With r2SCAN+rVV10, we obtain for AuInSe₂ (P4̄2₁m, #113) an Au–Se nearest-neighbor distance of 2.42 Å and an In–Se nearest-neighbor distance of 2.65 Å. Calculations on SrPbF₆ (Fm3̄m, #225) with DFT (r2SCAN) yield a Pb–F nearest-neighbor distance of 2.07 Å and a Sr–F nearest-neighbor distance of 2.41 Å. Calculations on Au2Al2Bi (I4/mmm) with DFT (r2SCAN) yield an Au–Al nearest-neighbor distance of 2.57 Å and an Au–Bi nearest-neighbor distance of 3.23 Å. With DFT (r2SCAN), we obtain for Cs2Zn3NpF12 (R-3m) a Zn–F nearest-neighbor distance of 1.97 Å, a Np–F nearest-neighbor distance of 2.18 Å and a Cs–F nearest-neighbor distance of 3.19 Å. Calculations on NiPd₂As₂ (Ibam, #72) with DFT (r2SCAN) yield a Ni–As nearest-neighbor distance of 2.35 Å and a Pd–As nearest-neighbor distance of 2.51 Å. With r2SCAN+rVV10, we obtain for Ag3Hg2Cl8 (C2/m) a Hg–Cl nearest-neighbor distance of 2.46 Å and an Ag–Cl nearest-neighbor distance of 2.55 Å. Calculations on AgInSn2 (R3m) with DFT (r2SCAN) yield an Ag–Sn nearest-neighbor distance of 2.90 Å and an Ag–In nearest-neighbor distance of 2.97 Å. Calculations on Y11In9Ga4 (Cmmm) with DFT (r2SCAN) yield an In–Ga nearest-neighbor distance of 2.87 Å, an Y–Ga nearest-neighbor distance of 2.97 Å and an Y–In nearest-neighbor distance of 3.23 Å. With DFT (r2SCAN), we obtain for Fr₂AmO₃ (Cmc2₁, #36) an Am–O nearest-neighbor distance of 2.05 Å and a Fr–O nearest-neighbor distance of 3.09 Å. With DFT (r2SCAN), we obtain for Y6In2C (Fm-3m) an Y–C nearest-neighbor distance of 2.40 Å and an Y–In nearest-neighbor distance of 3.47 Å. With DFT (r2SCAN), we obtain for Ba₂LuOsO₆ (Fm3̄m, #225) an Os–O nearest-neighbor distance of 1.97 Å, a Lu–O nearest-neighbor distance of 2.18 Å and a Ba–O nearest-neighbor distance of 2.94 Å. With DFT (r2SCAN), we obtain for Y₃Ni₄Sn₂Si₂ (Immm, #71) a Ni–Si nearest-neighbor distance of 2.29 Å, a Ni–Sn nearest-neighbor distance of 2.63 Å, an Y–Si nearest-neighbor distance of 2.98 Å and an Y–Ni nearest-neighbor distance of 3.00 Å. Calculations on Rb3AmF8 (I4/mmm) with DFT (r2SCAN) yield an Am–F nearest-neighbor distance of 2.18 Å and a Rb–F nearest-neighbor distance of 2.82 Å. With r2SCAN+rVV10, we obtain for InGeS₃ (C2/m, #12) a Ge–S nearest-neighbor distance of 2.22 Å and an In–S nearest-neighbor distance of 2.63 Å. With r2SCAN+U, we obtain for NaMgMoF₆ (P3̄1c, #163) a Mg–F nearest-neighbor distance of 1.99 Å, a Mo–F nearest-neighbor distance of 2.07 Å and a Na–F nearest-neighbor distance of 2.31 Å. With r2SCAN+rVV10, we obtain for Rb₂BaPb₂S₄ (C2/m, #12) a Pb–S nearest-neighbor distance of 2.61 Å, a Ba–S nearest-neighbor distance of 3.11 Å and a Rb–S nearest-neighbor distance of 3.36 Å. With DFT (r2SCAN), we obtain for MgTiCoNi (F4̄3m, #216) a Mg–Co nearest-neighbor distance of 2.59 Å, a Mg–Ni nearest-neighbor distance of 2.59 Å and a Ti–Co nearest-neighbor distance of 2.59 Å. Calculations on CdMn₅Br₁₂ (C2/m, #12) with r2SCAN+U+rVV10 yield a Mn–Br nearest-neighbor distance of 2.70 Å and a Cd–Br nearest-neighbor distance of 2.77 Å. Calculations on Au₆GaGe (P1̄, #2) with DFT (r2SCAN) yield an Au–Ga nearest-neighbor distance of 2.56 Å and an Au–Ge nearest-neighbor distance of 2.57 Å. With DFT (r2SCAN), we obtain for Ca₂GdRuO₆ (Pc, #7) a Ru–O nearest-neighbor distance of 1.94 Å, a Ca–O nearest-neighbor distance of 2.24 Å and a Gd–O nearest-neighbor distance of 2.27 Å. Calculations on Na2PbVBr6 (R3) with r2SCAN+U+rVV10 yield a V–Br nearest-neighbor distance of 2.67 Å, a Na–Br nearest-neighbor distance of 2.85 Å and a Pb–Br nearest-neighbor distance of 2.97 Å. Calculations on RbBeScTe₃ (Cmcm, #63) with r2SCAN+rVV10 yield a Be–Te nearest-neighbor distance of 2.46 Å, a Sc–Te nearest-neighbor distance of 2.91 Å and a Rb–Te nearest-neighbor distance of 3.63 Å. Calculations on Rb₃K₃Te₄S₂ (P6̄2m, #189) with r2SCAN+rVV10 yield a smallest sulfur–sulfur separation d_min of 2.15 Å, a smallest tellurium–tellurium separation d_min of 2.78 Å, a Rb–S nearest-neighbor distance of 3.26 Å and a K–S nearest-neighbor distance of 3.46 Å. Calculations on MnRhAs (P2₁/c, #14) with DFT (r2SCAN) yield a Rh–As nearest-neighbor distance of 2.47 Å and a Mn–As nearest-neighbor distance of 2.53 Å. With r2SCAN+rVV10, we obtain for C₁₁H₁₁NO₄ (P2₁, #4) a H–N nearest-neighbor distance of 1.02 Å, a C–H nearest-neighbor distance of 1.08 Å, a C–O nearest-neighbor distance of 1.21 Å and a smallest carbon–carbon separation d_min of 1.39 Å. With r2SCAN+rVV10, we obtain for AgPb₂PaS₅ (Cmc2₁, #36) an Ag–S nearest-neighbor distance of 2.46 Å, a Pa–S nearest-neighbor distance of 2.62 Å and a Pb–S nearest-neighbor distance of 2.76 Å. With DFT (r2SCAN), we obtain for CuInHfSe₂S (Cmcm, #63) a Cu–S nearest-neighbor distance of 2.32 Å, a Cu–Se nearest-neighbor distance of 2.41 Å, a Hf–S nearest-neighbor distance of 2.59 Å and an In–S nearest-neighbor distance of 3.14 Å. Calculations on Ni₁₉Si₁₂ (C2, #5) with DFT (r2SCAN) yield a Ni–Si nearest-neighbor distance of 2.25 Å. With r2SCAN+rVV10, we obtain for LaYBiAs (R3m, #160) an Y–As nearest-neighbor distance of 2.99 Å, a La–As nearest-neighbor distance of 3.07 Å and an Y–Bi nearest-neighbor distance of 3.13 Å. Calculations on Ca₂MgN (R3̄m, #166) with DFT (r2SCAN) yield a Ca–N nearest-neighbor distance of 2.39 Å and a smallest magnesium–magnesium separation d_min of 3.53 Å. Calculations on Sr₃Rh₄Bi₄ (I4̄3m, #217) with r2SCAN+rVV10 yield a Rh–Bi nearest-neighbor distance of 2.62 Å and a Sr–Bi nearest-neighbor distance of 3.40 Å. Calculations on Y4Se3 (R-3m) with r2SCAN+rVV10 yield an Y–Se nearest-neighbor distance of 2.81 Å.